Calculated properties

## OH-terminated amorphous SiO2 (4.1 OH nm⁻²), tetrakis(ethylmethylamido)hafnium adsorbed on a full inhibitor layer of butylphosphonic acid (bound by BuPO3H2 + OH* → PC4H10O3* + H2O; 3.4 per nm²), less one molecule per cell,, surface cell area 1.45 nm²
HSE06-D3(BJ)//r2SCAN+rVV10 results
remark: not checked against measurements; one patch of a glass that a learned potential made; the slab has a lower form
molecular adsorption energy (negative if bound): -1.60 eV

## clean (110) facet of W, MoCl5 adsorbed on a full inhibitor layer of butanethiol (bound by BuSH → C4H9* + S* + ½ H2; 2.7 per nm²), less one molecule per cell,, surface cell area 1.48 nm²
rev-vdW-DF2//r2SCAN+rVV10 results
remark: not checked against measurements
molecular adsorption energy (negative if bound): -5.20 eV

## a-Si3N4 with 4.3 NH2/nm² and 4.3 NH/nm², Mo(CO)6 adsorbed on a full inhibitor layer of 1,2,4-triazole (bound by triazole + NH2* → C2H2N3* + NH3; 3.4 per nm²), less one molecule per cell,, surface cell area 1.16 nm²
r2SCAN+rVV10 results
remark: not checked against measurements; one patch of a glass that a learned potential made; the slab has a lower form
molecular adsorption energy (negative if bound): -0.72 eV

## clean (110) facet of Mo, tetrakis(dimethylamido)hafnium adsorbed on a full inhibitor layer of butanal (bound by butanal → C4H7O* + ½ H2; 5.9 per nm²), less one molecule per cell,, surface cell area 1.54 nm²
optB88-vdW//r2SCAN+rVV10 results
remark: not checked against measurements
molecular adsorption energy (negative if bound): -0.94 eV